Simulation summary

Within HSE06, KTiBr3 (P1) is found to have a calculated Eg (direct) of 2.59 eV.

CaNpO2(SeO3)2 (P-1) was studied in r2SCAN+U, where its occupation n_6d per Np atom equals 1.6, its occupied Np 6d band center relative to the valence band maximum equals -3.71 eV, its occupation n_5f per Np atom equals 3.6, its occupied Np 5f band center relative to the valence band maximum equals -1.69 eV, its occupation n_4p per Se atom equals 2.1 and its occupied Se 4p band center relative to the valence band maximum equals -4.62 eV.

The 119Sn Mössbauer spectrum of tetragonal NiSb4SnTi10 (I422) was studied in r2SCAN, where its chemical isomer shift of tin relative to SnO2 or CaSnO3 equals 1.62 mm/s, its ΔEQ(Sn) equals -0.26 mm/s, its principal component of the electric field gradient at the tin site equals 3.10 ×10²¹ V/m² and its ηQ(Sn) equals 0.00.

Within r2SCAN, monoclinic Al11CaCr (C2/m) is found to have an occupation n_3d per Cr atom of 5.4, a chromium 3d band centre (filled states only, Fermi level at zero) of -1.98 eV, an occupation n_3p per Al atom of 2.2 and an aluminum 3p band centre (filled states only, Fermi level at zero) of -4.12 eV.

Within r2SCAN, orthorhombic Ge3La2Rh (Fmmm) is found to have a R at λ = 450 nm of 45 %, a R at λ = 550 nm of 48 %, a R at λ = 633 nm of 49 % and a R at λ = 650 nm of 49 %.

Ti4Nb4Mo (I4/mmm) was studied in r2SCAN, where its ΔHf equals 0.02 eV per atom.

Within r2SCAN+U, BiNi4O8 (R-3) is found to have a N(EF) including spin-orbit coupling of 0.05 per eV per atom.

Within r2SCAN+rVV10 shifted to the HSE06 gap, monoclinic CeK3La2Se6 (C2/m) is found to have a refractive index n for 589 nm light polarised normal to (001) of 2.04, an index of refraction along a at a wavelength of 589 nm of 2.16 and a refractive index for 589 nm light polarised parallel to the b-axis of 2.16.